trigonal Pd$_{2}$AgCu$_{2}$In [No. 156] was studied in DFT (PBEsol), where its D$_{calc}$ equals 10.47 g/cm³, its mean NN distance equals 2.633 Å, its unit cell dimension a equals 4.345 Å, its lattice parameter c equals 5.457 Å and its mean first-shell distance at the Pd site equals 2.797 Å. Within DFT (PBEsol), CrRh12Zn3 [P4/mmm] is found to have a bulk modulus K of 249 GPa. Within r2SCAN meta-GGA, orthorhombic Ta$_{6}$W$_{5}$Ru [No. 71] is found to have an E$_{f}$ of -0.19 eV atom⁻¹. Within DFT-LDA, tetragonal SnGeS$_{4}$ [No. 112] (remark: doubtful: it includes the strain energy of another functional's geometry) is found to have an E$_{f}$ of -0.38 eV atom⁻¹. Within SCAN, tetragonal ScInGa$_{2}$N$_{4}$ [No. 123] is found to have a near-Fermi-level density of states (DOS, window half-width ≈ 0.2 eV) of 0.067 states/eV per atom. Within r2SCAN+D3(BJ), rhombohedral C$_{4}$F$_{6}$ [No. 166] (at 1.5 GPa) (remark: doubtful) is found to have a m$_{e}$* of 4.97 m_0. Within r2SCAN meta-GGA, Mg2ZrTiO6 [R3] (+1% biaxial strain in the (11-20) plane) is found to have a median optical transition energy of 7.662 eV, a strain energy per atom of 1.867 meV per atom and a mean biaxial stress (tension positive) of 3.024 GPa. Within DFT (PBEsol), MoP [P-6m2] (+1.2% shear strain between [11-20] and [0001]) is found to have a near-Fermi-level density of states (DOS, window half-width ≈ 0.2 eV) of 0.387 states/eV per atom, a Fermi-surface average of v$_{F}$ of 6.266 10⁵ m/s, a strain energy per atom of 1.180 meV per atom and a shear component of the stress tensor of 2.225 GPa.